First-principles data

SevenNet-l3i5 (machine-learned potential) gives CoPt₃Ni₂ [C2/m, monoclinic] a bulk modulus K of 218 GPa.

PET-OMat-S (machine-learned potential) gives Ti3TaNb3C7 [R3m] a bulk modulus K of 274 GPa.

PET-OMat-S (machine-learned potential) gives CuAg3Cd2I8 [C2] a bulk modulus K of 12 GPa.

PET-OMAD-S (machine-learned potential) predicts that La₂AgIn₃ [P3m1, trigonal] has a bulk modulus K of 56 GPa.

DFT (PBEsol) gives Hf₃Se₄ [C2/m, monoclinic] a bulk modulus K of 89 GPa.

MACE-MPA-0 (machine-learned potential) gives AuCu2SiS4 [I-42m] a bulk modulus K of 75 GPa.

DFT (PBEsol) predicts that Zn₆SnO₈ [Fm-3m, cubic] has a bulk modulus K of 152 GPa.

MACE-MPA-0 (machine-learned potential) predicts that Ca₃ZrPd₄ [P4/mmm, tetragonal] has a bulk modulus K of 63 GPa.

DFT (PBEsol) gives ordered AlP₀.₅Sb₀.₅ [Pmn2₁, orthorhombic] a bulk modulus K of 67 GPa.

DFT (PBEsol) predicts that Mg₂Cd₅HgTe₈ [Cm, monoclinic] has a bulk modulus K of 40 GPa.

hybrid DFT (HSE06) predicts that Li₃Lu₃SeS₅ [Cm, monoclinic] has a bulk modulus K of 51 GPa.

DFT (PBEsol) predicts that SrZnOTe [P63mc] has a bulk modulus K of 52 GPa.

DFT (PBEsol) gives YRhZn₂Cd₂ [Imm2, orthorhombic] (remark: doubtful: the cell is unstable against strain in DFT) a bulk modulus K of 107 GPa.

DFT (PBEsol) gives SrPdGa₄ [Cmcm, orthorhombic] a bulk modulus K of 68 GPa.

DFT (r2SCAN) gives PtCu₅Zn₆ [Immm, orthorhombic] (remark: doubtful: it relaxed to a cell whose proportions differ from the given one's by over 8%) a bulk modulus K of 142 GPa.

DFT (r2SCAN) gives Mo₅Al [C2/m, monoclinic] a bulk modulus K of 235 GPa.